Simulation summary

product complex of the gas-phase ligand exchange SiH(N(CH3)2)3 + Zn(C2H5)2 → Si(CH2CH3)(N(CH3)2)3 + ZnH(C2H5), total electron spin 0 by ωB97X-D3(BJ) → separation of the zinc and hydrogen atoms between which the reaction forms a bond 1.59 Å, Mayer bond order of the Zn–H bond formed in the reaction 0.99